Calculated properties

When the initial uptake of HfCl4 after the inhibitor butylphosphonic acid (100 Pa; a layer with a one-molecule gap in each cell wherever it stays) on bare Mo(110) versus amorphous SiO2 with 4.1 OH per nm² (precursor at 10 Pa) is calculated with transition-state theory on rev-vdW-DF2//r2SCAN+rVV10 (no better than guessing on published processes) (remark: this method missed its lab check on sticking probabilities; first steps on ideal surfaces, not a film's selectivity; one patch of a glass that a learned potential made; the limits are for a further step that takes 1 s or no time; the slab has a lower form; this approach missed its lab check on selectivity; uptake on Mo(110) is rough; uptake on SiO2 may be too high), the lower limit of log10 of the uptake-rate ratio Mo(110)/SiO2 at 150 °C is -30.8, the lower limit of log10 of the uptake-rate ratio Mo(110)/SiO2 at 250 °C is -25.7, the upper limit of the log10 uptake-rate ratio Mo(110)/SiO2 at 150 °C is -25.0 and the upper limit of the log10 uptake-rate ratio Mo(110)/SiO2 at 250 °C is -21.0.